First-principles data

Bi2CoMnO6 (bismuth cobalt manganese oxide) [C2/c, monoclinic] by r²SCAN+U → B0 131 GPa
Zr9C2N4 [P-3c1, trigonal] by r2SCAN → B0 197 GPa
Cd2Ta2O7 (cadmium pyrotantalate) [C2/m, monoclinic] by r2SCAN → B0 101 GPa
ScTa4C4 (scandium tantalum carbide) [P-3m1, trigonal] by r2SCAN → B0 273 GPa
Y4TeS2 [Cmcm, orthorhombic] by r²SCAN+rVV10 → B0 80 GPa
Nb-Ru-Pd compound Nb6RuPd [Pm-3, cubic] by r2SCAN → B0 208 GPa
kesterite-type CZGS by r2SCAN → B0 83 GPa
Ga2GeTe [I-42d, tetragonal] by r2SCAN → B0 53 GPa
Ag2CdSnTe3S [P1, triclinic] by r²SCAN+rVV10 → B0 45 GPa
Ti4TaN4 (titanium tantalum nitride) [I4/m, tetragonal] by r2SCAN → B0 270 GPa
AcAlO3 (actinium aluminum oxide) [Pm-3m, cubic] by r²SCAN+rVV10 → B0 208 GPa
Sc-Os compound Sc11Os4 [Fm-3m, cubic] by r2SCAN → B0 107 GPa
DyFe6Ge6 (dysprosium iron germanide) [Cmcm, orthorhombic] by r2SCAN → B0 129 GPa
C2HCl5 [P21/c, monoclinic] by r²SCAN+rVV10 → B0 11 GPa
InTaS2 (indium tantalum sulfide) [P-6m2, hexagonal] by PBEsol → B0 61 GPa
Ca5Cr3O12 (calcium chromium oxide) [Pnma, orthorhombic] by r2SCAN → B0 64 GPa
Sr2VCl6 (strontium vanadium chloride) [P21/c, monoclinic] by r2SCAN → B0 29 GPa
Ti-Sn compound TiSn2 [Fddd, orthorhombic] by r²SCAN+rVV10 → B0 77 GPa
TbNi4As2 (terbium nickel arsenide) [P42/mnm, tetragonal] by r2SCAN → B0 161 GPa
Li2CaTiO4 [I-42m] by r²SCAN+rVV10 → B0 91 GPa
Ta2Nb3C4 [C2/m] by r2SCAN → B0 262 GPa
CoTi7(CO3)16 [P-1, triclinic] by r2SCAN → B0 36 GPa
HfZr7Mo8O32 (hafnium zirconium molybdenum oxide) [I-42m, tetragonal] by r²SCAN+U → B0 271 GPa
NaUF6 (sodium uranium fluoride) [Fm-3m, cubic] by r²SCAN+rVV10 → B0 27 GPa